DFT (r2SCAN) predicts that Zr2TiN4 (Pnma) (no spin) has a formation energy from the elements of -1.72 eV atom⁻¹. HSE06+D3 predicts that Rh(CO2)(CO3) (P3) has a formation energy from the elements of -1.15 eV atom⁻¹. DFT (r2SCAN) predicts that YGeO3 (P21/c) has a formation energy from the elements of -2.64 eV atom⁻¹. DFT (r2SCAN) gives V33Cr3B16As6 (I4) a formation energy from the elements of -0.75 eV atom⁻¹. DFT (r2SCAN) gives FeOsO4 (P2/c) a formation energy from the elements of -1.35 eV atom⁻¹. r²SCAN+rVV10 predicts that CrRuO5 (Imm2) has a formation energy from the elements of -1.34 eV atom⁻¹. DFT (r2SCAN) predicts that SrMoSiO6 (P2/c) has a formation energy from the elements of -2.79 eV atom⁻¹. r²SCAN+rVV10 gives SrHgSn (P3m1) a formation energy from the elements of -0.60 eV atom⁻¹. DFT (r2SCAN) gives CdTi2Se4 (Fd-3m) a formation energy from the elements of -1.14 eV atom⁻¹. r²SCAN+rVV10 predicts that PtSn3O5 (P2/m) has a formation energy from the elements of -1.65 eV atom⁻¹. r²SCAN+rVV10 gives SnWO3 (R3m) a formation energy from the elements of -1.75 eV atom⁻¹. r²SCAN+rVV10 predicts that NbMoMn3P5 (Pmn21) has a formation energy from the elements of -0.70 eV atom⁻¹. DFT (r2SCAN) predicts that Fe3N3H2 (Cmcm) has a formation energy from the elements of -0.09 eV atom⁻¹. r²SCAN+rVV10 gives CdSn2As2 (Pc) a formation energy from the elements of -0.12 eV atom⁻¹. DFT (r2SCAN) predicts that ZnGaN2 (P3m1) has a formation energy from the elements of -0.30 eV atom⁻¹. r²SCAN+rVV10 predicts that MgHgGe (Pnma) has a formation energy from the elements of 0.04 eV atom⁻¹.